Computed values

Crystal; Symmetry; System; Method; Result
Ir8Ni; I4/mmm; ε_biax = -1% in the (110) plane; PBEsol; "optical reflectance for 589 nm light 76.51 %; n(589 nm) 2.898; k (589 nm) 5.843; n(193 nm) 0.940; k (193 nm) 2.015"
Lu2NbVO8; C2; external pressure of 4.5 GPa; CAM-B3LYP; "strong optical absorption onset E_onset at 10 μm⁻¹ 7.556 eV; optical reflectance for 589 nm light 11.70 %; n(589 nm) 2.040; k (589 nm) 0.000; n(193 nm) 2.360; k (193 nm) 0.000"